Calculated properties

* monoclinic Sn2Si4C3Ge3 (Pm), neutral Si monovacancy (site 3 of 4), vs. pure elements, 24 atoms/cell: HSE06 (remark: doubtful: it includes the strain energy of another functional's geometry) E_form 0.02 eV
* In5Ga2As3Sb4 (Cm), neutral As vacancy (next to 4 In), 42-atom cell, from the pure elements: PBEsol (remark: doubtful) E_form 1.89 eV
* hexagonal Ni6PtGe (P-6m2), neutral H at an interstitial site, vs. pure elements, 24 atoms/cell: r2SCAN (remark: doubtful: it includes the strain energy of another functional's geometry) E_form 0.00 eV
* Al3N2P (I-4m2), neutral Al vacancy (next to 4 N), 54-atom cell, from the pure elements: r2SCAN E_form 5.18 eV